an O vacancy near the interface of amorphous Al2O3 on amorphous SiO2, 2.1 Å into the amorphous Al2O3 from interface 1, total charge +2, reaction: H in the O vacancy + H on a nearby anion → the vacancy + H2 | HISS + transition-state theory with a kT/h prefactor (remark: one path at one site in one model; an end point may not be fully relaxed; may include a change elsewhere in the stack; not checked against measurements) | common logarithm of the zero-point-corrected back-reaction rate in s⁻¹ at 125 °C -1.1 | common logarithm of the zero-point-corrected back-reaction rate in s⁻¹ at 400 °C 4.9